Calculated properties

Crystal & System & Functional & Remark & Result \\
\hline
initially clean buckled-dimer Si(100)-p(2×2) with 13.5 F atoms added per nm² & one impact of a neutral 15 eV Ar atom, incidence along the surface normal, impact parameter 0.72 Å with respect to F at height 1.0 Å and 1.81 Å with respect to Si at depth 0.2 Å, surface temperature 0 K, depth counted downward from the top host atom & r²SCAN molecular dynamics & one trajectory, not a mean & slab kinetic energy at 320.1 fs 4.46 eV \\
NH$_2$/NH-terminated β-Si$_3$N$_4$(0001) (6.0 and 6.0 nm⁻², respectively) & one impact of a neutral 50 eV Ar atom, normal impact, aimed 0.1 Å from the top Si atom, perpendicular distances of the path 0.52 Å to H 0.9 Å above the top and 0.98 Å to N level with the top, slab temperature 0 K, depth zero at the host's highest atom, positive into the slab, negative above & r²SCAN molecular dynamics & one trajectory, not a mean & slab kinetic energy at 29.3 fs 15.76 eV; slab kinetic energy at 31.8 fs 16.38 eV; slab kinetic energy at 60 fs 17.57 eV; slab kinetic energy at 93.5 fs 16.73 eV; slab kinetic energy at 124.1 fs 16.74 eV; slab kinetic energy at 155.5 fs 14.76 eV \\